beta-Sn3N4 (space group P63/m)
functional: r²SCAN
theoretical band gap: 0.29 eV
experiment: Sn3N4 (γ, spinel, Fd-3m): band gap 1.6 eV (direct, approximate)

Ga₄N₆ScY (space group Cm)
functional: GLLB-SC
theoretical minimum direct energy gap: 4.255 eV

BaHf₂O₆Sr (space group P4/mmm), +2.4% shear strain between [110] and [001]
functional: HSE06@PBE
theoretical minimum direct energy gap: 5.561 eV

Ge₃O₈Ti (space group Immm)
functional: GGA-PBE
density ρ: 5.439 g/cm3
avg. NN distance rNN: 1.911 Å
a-axis length: 5.868 Å
unit-cell parameter b: 6.384 Å
c-axis length: 6.418 Å
mean Ge-site bond distance (CN = 6): 1.925 Å